Calculated properties

Q: What does r²SCAN0 give for SmBiW2O9 (space group Pnma) (single point on the r2SCAN geometry) (remark: 4f levels left out)?
A: The calculated least direct gap is 5.54 eV.